## GeSi3 in Cm
PBE results
shortest bond length from Ge to its first coordination sphere: 2.390 Å
longest Ge–neighbour distance in the first coordination sphere: 2.489 Å

## SiGe in Cm
PBE results
shortest bond length from Ge to its first coordination sphere: 2.429 Å
longest Ge–neighbour distance in the first coordination sphere: 2.488 Å

## Ni5Ge3 in C2/c
PBEsol results
shortest bond length from Ge to its first coordination sphere: 2.333 Å
longest Ge–neighbour distance in the first coordination sphere: 2.700 Å

## GeSi2 in Cm
PBEsol results
shortest bond length from Ge to its first coordination sphere: 2.393 Å
longest Ge–neighbour distance in the first coordination sphere: 2.461 Å

## NaGeNO in Pca21, strained +1.5% in shear between [001] and [010]
PBEsol results
remark: doubtful
shortest bond length from Ge to its first coordination sphere: 1.751 Å

## GeSi3O8 in C2/m
r²SCAN results
shortest bond length from Ge to its first coordination sphere: 1.855 Å
longest Ge–neighbour distance in the first coordination sphere: 1.893 Å

## Si8C7Ge in Pm
r²SCAN results
shortest bond length from Ge to its first coordination sphere: 2.182 Å
longest Ge–neighbour distance in the first coordination sphere: 2.226 Å

## SnGe3Se4 in Pm
rev-vdW-DF2 results
shortest bond length from Ge to its first coordination sphere: 2.562 Å
longest Ge–neighbour distance in the first coordination sphere: 2.629 Å

## Ge3Si3N8 in Pm
PBEsol results
shortest bond length from Ge to its first coordination sphere: 1.809 Å
longest Ge–neighbour distance in the first coordination sphere: 1.868 Å

## Si6C5Ge in Cm
PBE results
shortest bond length from Ge to its first coordination sphere: 2.226 Å
longest Ge–neighbour distance in the first coordination sphere: 2.257 Å

## ZrGe2SiO8 in C2
PBEsol results
shortest bond length from Ge to its first coordination sphere: 1.737 Å
longest Ge–neighbour distance in the first coordination sphere: 1.751 Å

## Si2GeO6 in C2, +0.75% uniaxial deformation along [100]
PBE results
remark: doubtful
shortest bond length from Ge to its first coordination sphere: 1.753 Å
longest Ge–neighbour distance in the first coordination sphere: 1.754 Å

## NbTi3Si2Ge2 in Pm
PBE results
shortest bond length from Ge to its first coordination sphere: 2.640 Å
longest Ge–neighbour distance in the first coordination sphere: 2.961 Å

## SnGeSSe in P21/m
rev-vdW-DF2 results
shortest bond length from Ge to its first coordination sphere: 2.453 Å
longest Ge–neighbour distance in the first coordination sphere: 2.644 Å

## GeSi13 in Cm
PBEsol results
shortest bond length from Ge to its first coordination sphere: 2.385 Å
longest Ge–neighbour distance in the first coordination sphere: 2.397 Å

## SnGeSi2O8 in P2/m
PBEsol results
shortest bond length from Ge to its first coordination sphere: 1.892 Å
longest Ge–neighbour distance in the first coordination sphere: 1.923 Å

## GeSiN2O in Cm
PBEsol results
shortest bond length from Ge to its first coordination sphere: 1.766 Å
longest Ge–neighbour distance in the first coordination sphere: 1.844 Å

## GeSi3C3Sn in Cm
r²SCAN results
shortest bond length from Ge to its first coordination sphere: 2.271 Å
longest Ge–neighbour distance in the first coordination sphere: 2.496 Å

## GeSi2N4 in Pm
PBE results
shortest bond length from Ge to its first coordination sphere: 1.829 Å
longest Ge–neighbour distance in the first coordination sphere: 1.873 Å

## GeSiO4 in P21
PBE results
shortest bond length from Ge to its first coordination sphere: 1.754 Å
longest Ge–neighbour distance in the first coordination sphere: 1.768 Å

## Ge5C3 in Cm
PBEsol results
shortest bond length from Ge to its first coordination sphere: 1.977 Å
longest Ge–neighbour distance in the first coordination sphere: 2.402 Å

## Y2GeSiO7 in Cm
PBE results
shortest bond length from Ge to its first coordination sphere: 1.754 Å
longest Ge–neighbour distance in the first coordination sphere: 1.766 Å

## Si6Ge3CSn2 in Cm
r²SCAN results
shortest bond length from Ge to its first coordination sphere: 2.053 Å
longest Ge–neighbour distance in the first coordination sphere: 2.429 Å